First-principles data

| crystal | space group | case | method | result |
|---|---|---|---|---|
| RbAuC₂ | P4/mmm | - | PET-OMat-S (machine-learned potential) | formation energy per atom 0.10 eV/atom |
| SnGeSiO₆ | P312 | (112̄0)-oriented surface, 4.8 Å thick layer | GGA-PBEsol | computed bandgap energy 1.67 eV |